Simulation summary

Nb3Al8 (C2/m), Zn_Al (site 2 of 4), 1 out of 24 by r2SCAN -> density of states within about 0.4 eV of the Fermi energy 0.361 states/eV per atom
In4Ga4Se6TeS (Amm2) by LDA -> density of states within about 0.4 eV of the Fermi energy 0.069 states/eV per atom
TaTi3Si4 (Pmmm) by revTPSS -> density of states within about 0.4 eV of the Fermi energy 0.590 states/eV per atom
BiTaNbGe2Sb (Imm2) by PBE -> density of states within about 0.4 eV of the Fermi energy 0.304 states/eV per atom
MoP2 (molybdenum diphosphide) (Cmc21), Se_P (4-fold site), 1 out of 24 by PBE -> density of states within about 0.4 eV of the Fermi energy 0.185 states/eV per atom
RhO2 (rhodium(IV) oxide) (P42/mnm) by r2SCAN -> density of states within about 0.4 eV of the Fermi energy 0.582 states/eV per atom
W2MoGe2Si4 (Fmm2) by LAK -> density of states within about 0.4 eV of the Fermi energy 0.108 states/eV per atom
HfZr2CN2 (P-3m1), Si_C, 1 out of 4 by r2SCAN -> density of states within about 0.4 eV of the Fermi energy 0.287 states/eV per atom
TiPtSi2 (Pm), Pt_Ti (q = 0) (site 2 of 4), 32-atom simulation cell by PBEsol -> density of states within about 0.4 eV of the Fermi energy 0.560 states/eV per atom
Re2C (P63/mmc), H_i (q = 0), 24-atom simulation cell by PBEsol -> density of states within about 0.4 eV of the Fermi energy 0.244 states/eV per atom
Fe2CoNi5 (Pmmm), neutral Ni vacancy (site 4 of 4), 32-atom cell by PBE -> density of states within about 0.4 eV of the Fermi energy 0.826 states/eV per atom, spin polarisation in the vicinity of the Fermi level -55.66 %, total magnetization of the cell 41.72 μ_B, maximum local spin moment 2.868 μ_B
Si2CGe (P3m1), neutral Ge vacancy (site 1 of 3), 36-atom cell by PBEsol -> density of states within about 0.4 eV of the Fermi energy 0.186 states/eV per atom
ReRu3 (P63/mmc), neutral Re vacancy, 24-atom cell by PBE -> density of states within about 0.4 eV of the Fermi energy 0.894 states/eV per atom
MnP-type PdSi (Pnma) by PBE -> density of states within about 0.4 eV of the Fermi energy 0.262 states/eV per atom
RuIrCo3 (Cm), Cu substituting for Ru, 25% Cu by r2SCAN -> density of states within about 0.4 eV of the Fermi energy 1.017 states/eV per atom, spin polarisation in the vicinity of the Fermi level -32.56 %, total magnetization of the cell 26.95 μ_B, maximum local spin moment 2.028 μ_B
GeSi4C4Sn (Cm), N substituting for C (site 1 of 4), 1 in 12 by PBE -> density of states within about 0.4 eV of the Fermi energy 0.170 states/eV per atom
Ni2SbTe2 (P63/mmc) by LDA -> density of states within about 0.4 eV of the Fermi energy 0.556 states/eV per atom
HfSiTe (hafnium silicon telluride) (P4/nmm) by optB88-vdW -> density of states within about 0.4 eV of the Fermi energy 0.222 states/eV per atom
orthorhombic cobalt ditelluride (Pnnm), Ni_Co, doped with 12.5% nickel by LDA -> density of states within about 0.4 eV of the Fermi energy 0.748 states/eV per atom, maximum local spin moment 0.000 μ_B
In2AlP3 (P-3m1), Ge_Al, 1 out of 4 by PBEsol -> density of states within about 0.4 eV of the Fermi energy 0.402 states/eV per atom
W3ReS8 (Pmm2), Cl_S (site 4 of 4), doped with 12.5% chlorine by r²SCAN+rVV10 -> density of states within about 0.4 eV of the Fermi energy 0.172 states/eV per atom
Y2PCl3 (P4/mmm) by PBEsol (remark: doubtful) -> density of states within about 0.4 eV of the Fermi energy 0.222 states/eV per atom
CuGaGe2O6 (R3), neutral O vacancy (4-fold site), 40-atom cell by LDA -> density of states within about 0.4 eV of the Fermi energy 0.153 states/eV per atom
TiH (titanium monohydride) (Fm-3m) by LDA -> density of states within about 0.4 eV of the Fermi energy 0.894 states/eV per atom